Simulation summary

Q: What does HISS give for a silicon vacancy near the interface between SiO₂ and Si₀.₇₅Ge₀.₂₅(110) strained to the Si lattice (4.7 angstroms inside the Si₀.₇₅Ge₀.₂₅ from interface 1, at a site with 1 Ge and 3 Si bonds) (remark: one site in one model; shallow levels aren't counted)?
A: The stable defect charge at EF − EV = 0, with EV that of Si₀.₇₅Ge₀.₂₅ is 0.00 e and the stable charge q at the Si₀.₇₅Ge₀.₂₅ conduction-band edge Fermi level position is -1 e.

Q: What does TASK give for N on Si's site near the interface of pseudomorphic Si0.75Ge0.25 on Si(001) (0.3 Å into the Si0.75Ge0.25 from interface 1) (remark: one site in one model; shallow levels aren't counted)?
A: The stable defect charge at EF − EV = 0, with EV that of Si₀.₇₅Ge₀.₂₅ is 0.00 e and the stable charge q at the Si₀.₇₅Ge₀.₂₅ conduction-band edge Fermi level position is -1 e.